DFT results

Within PET-OMat-S (machine-learned potential), tetragonal ZrGaAl$_2$ (I4/mmm, no. 139) (remark: without LO-TO splitting) is found to have a maximum zone-center phonon frequency (no LO-TO splitting) of 295 cm-1.

Within DFT-r2SCAN, In3Al2GaSb6 (P31m) (+0.75% biaxial strain in the (0001) plane) (remark: without LO-TO splitting) is found to have a maximum zone-center phonon frequency (no LO-TO splitting) of 300 cm-1.

Within PET-OMAD-S (machine-learned potential), rhombohedral In$_7$P$_2$As$_5$ (R3m, no. 160) (remark: without LO-TO splitting) is found to have a maximum zone-center phonon frequency (no LO-TO splitting) of 315 cm-1.

hexagonal CoCN$_2$ (cobalt cyanamide) (P6$_3$/mmc, no. 194) (-3% biaxial strain in the (0001) plane) was studied in DFT-r2SCAN (remark: without LO-TO splitting), where its maximum zone-center phonon frequency (no LO-TO splitting) equals 1991 cm-1.

rhombohedral SnTe (stannous telluride) (R$\bar{3}$m, no. 166) was studied in optB88-vdW (remark: without LO-TO splitting), where its maximum zone-center phonon frequency (no LO-TO splitting) equals 160 cm-1.

Within PET-OMAD-S (machine-learned potential), hexagonal PtAl$_6$Ge$_2$ (P$\bar{6}$2m, no. 189) (remark: without LO-TO splitting) is found to have a maximum zone-center phonon frequency (no LO-TO splitting) of 340 cm-1.

Within CHGNet 0.3.0 (machine-learned potential), orthorhombic Pt$_4$AgTiCu$_4$ (Pmmm, no. 47) (remark: without LO-TO splitting) is found to have a maximum zone-center phonon frequency (no LO-TO splitting) of 184 cm-1.

monoclinic La$_2$Zn$_3$Al (Cm, no. 8) was studied in DFT-PBEsol (remark: without LO-TO splitting), where its maximum zone-center phonon frequency (no LO-TO splitting) equals 269 cm-1.